Calculated properties

[ωB97X-D3(BJ)] gas-phase protonolysis TS for Ru(OH)2F3 + H2O → Ru(OH)3F2 + HF, on the doublet potential energy surface: length of the breaking Ru–F bond = 2.12 Å, Ru–F Mayer BO (bond being broken) = 0.44, length of the breaking H–O bond = 1.19 Å, H–O Mayer BO (bond being broken) = 0.51, d(Ru–O) of the forming bond = 2.00 Å, Mayer bond index for the forming Ru-O bond = 0.70